First-principles data

crystal & symmetry & theory & average bond length from Mo to its 12 closest atoms [Å] & average bond length from Ta to its 12 closest atoms [Å] \\
\hline
Ta$_5$MoIr$_6$ & Pm & r²SCAN & 2.796 & 2.822 \\